Computed values

Q: What does mBJ give for Au substituting for Mg (6-fold site) in Mg2ZnAs2 (P3m1) (1 in 12)?
A: The theoretical largest E_g near the Fermi energy is 1.115 eV and the theoretical E_LUMO − E_HOMO is 0.000 eV.

Q: What does LDA give for neutral carbon on the nitrogen site in HgC4N2H4Br2 (C2/m) (cell size N_atoms = 26)?
A: The total magnetic moment per cell is 0.942 μ_B and the max. atomic spin moment m_s is 0.207 μ_B.

Q: What does LDA give for a (10-10)-oriented surface of Si1 Sn2 Sr6 (P-62m) (thickness t = 22.4 Å)?
A: The workfunction is 1.1 eV.

Task: estimate the r2SCAN result for a (100) film of LaVO3 (about 8 Å thick, with S for the outermost O).
Answer: theoretical band gap 0.3 eV

Task: estimate the HSE06 result for Fe substituting for Rh (13-fold site) in Mg5Rh6P (C2/m) (1 in 12) (remark: doubtful: it includes the strain energy of another functional's geometry).
Answer: substitution energy E_sub 0.9 eV

Q: What does HSEsol give for a neutral Al interstitial in Ba4ZnAl (P4/mmm) (24-atom cell)?
A: The D(E) averaged from about 0.4 eV below to about 0.4 eV above E_F is 0.762 states/eV per atom.

Task: estimate the r2SCAN result for a (100)-oriented surface of Bi1 Ni1 (Cmcm) (thickness t = 3.7 Å).
Answer: E_surf 0.5 J m⁻²

Task: estimate the mBEEF result for a neutral missing titanium atom in Al5 Rh1 Ti1 (P4/mmm) (supercell size: 28 atoms, reference: pure elements) (remark: doubtful: it includes the strain energy of another functional's geometry).
Answer: energy of formation 1.4 eV